At the DFT (PBEsol) level, Ti3HfSi2C6 (P3m1, trigonal) shows a volume of 12.5 Å³/atom.
At the HSE06 hybrid DFT level, Pt3Ni4 (R3) shows a volume of 13.4 Å³/atom.
At the r²SCAN+rVV10 level, NiCoNb2Si2 (R-3m, rhombohedral) shows a volume of 15.2 Å³/atom.
At the r²SCAN+D3(BJ) level, PtTaSe4 (P2/m, monoclinic) shows a volume of 22.7 Å³/atom.
According to rMS-RPBEl, Al3Co (P63/mmc, hexagonal) (ε_[0001] = +0.75%, uniaxial) has a volume of 14.1 Å³/atom.
According to HSE06 hybrid DFT, PbCa3Se4 (Imma, orthorhombic) has a volume of 27.2 Å³/atom.
At the r²SCAN+D3(BJ) level, B2Br3I3 (P-6) (at 3 GPa) shows a volume of 28.8 Å³/atom.
At the HSE06 hybrid DFT level, lithium zinc germanate (Li2ZnGeO4) (I-42m, tetragonal) shows a volume of 10.8 Å³/atom.